[DFT-PBE] rutile TiO2, under biaxial strain of +0.75% in the (001) plane (remark: without LO-TO splitting): highest-frequency Γ mode without LO–TO splitting = 756 cm-1 [experiment: unstrained TiO2 (rutile, P42/mnm): highest zone-centre phonon = 826 cm⁻¹ (single crystal, B2g mode)]
[HSE03] BiAsSeTe2, sheet: theoretical smallest direct gap = 1.279 eV